First-principles data

PET-OMAD-S (machine-learned potential) gives YSc2In2N5 (Immm) a bulk modulus B of 180 GPa.

PET-OMAD-S (machine-learned potential) gives La2MgIn9 (P-3m1) a bulk modulus B of 46 GPa.